Computed values

Crystal; Space group; Theory; Volume-normalized absorption cross section of a small nanosphere in water (400–700 nm) [μm²/μm³]; Volume-normalized absorption cross section of a small nanosphere in water (700–1350 nm) [μm²/μm³]
La₂RuRh₃P₄; P4̄m2, tetragonal; r²SCAN; 15; 6.2